Computed values

| compound | space group | functional | bulk modulus [GPa] |
|---|---|---|---|
| F8HfTh | I-4m2 | CAM-B3LYP+SOC | 63 |
| CdP4Zn | Pc | PBEsol | 69 |
| Ga2In3Sb5 | R3m | PET-OMAD-S (machine-learned potential) | 44 |
| Y2Si3 | Fdd2 | PET-OMAD-S (machine-learned potential) | 90 |
| CdSe3TeZn3 | P3m1 | PET-MAD-S 1.6 (machine-learned potential) | 53 |
| Ti2Nb4Ni5Ru | I4mm | PBEsol | 205 |
| La2STe | R3m | PET-MAD-S 1.6 (machine-learned potential) | 66 |
| Al3GaPSb3 | Amm2 | PBEsol | 57 |
| AsBiK4Na2 | P-6m2 | PBEsol | 15 |
| Ga4InMgSe8 | F-43m | HSE06 | 62 |
| Mg5S2Se3 | Imm2 | PET-MAD-S 1.6 (machine-learned potential) | 51 |
| AsCa2Rb2Sb | P4mm | PBEsol | 20 |
| Bi2CaCdCs2 | P-4m2 | PET-OMAD-S (machine-learned potential) | 16 |
| C3TaV2 | P4/nmm | PET-OMat-S (machine-learned potential) | 282 |
| Pt3S2Se3Te | Cm | rVV10 | 50 |
| Mg3PbSSe3 | Pmm2 | PET-OMat-S (machine-learned potential) | 40 |